Compound	System	Theory	Remark	Vertical CTL (+2 → +1) referenced to the Si VBM [eV]	Lattice relaxation energy following the vertical +2 → +1 transition [eV]	Configuration coordinate displacement ΔQ for the +2/+1 transition [amu^½ Å]
near-interface V_Si in the Si(001)/SiO₂ system, interface model 3	0.6 Å on the Si side of interface 2, site with 2 O and 2 Si bonded neighbours	HSE06 hybrid DFT	one site in one model; one charge is only metastable; includes a wider rearrangement of the stack; not converged with the cell's size; this method missed its lab check; includes rebonding	0.38	1.46	29.0